Calculated properties

crystal	case	functional	remark	pair interaction energy at an interatomic distance of 1.1 Å [eV]	pair interaction energy at an interatomic distance of 1.2 Å [eV]	pair interaction energy at an interatomic distance of 1.3 Å [eV]	pair interaction energy at an interatomic distance of 1.4 Å [eV]	pair interaction energy at an interatomic distance of 1.5 Å [eV]	pair interaction energy at an interatomic distance of 1.6 Å [eV]
neutral Br atom interacting with a neutral Ir atom in vacuum	state: lowest found, energy reference: free atoms	scalar-relativistic CCSD(T)	not checked against measurements; lacks spin-orbit coupling, which matters here	135.0	83.68	51.61	31.27	18.25	9.912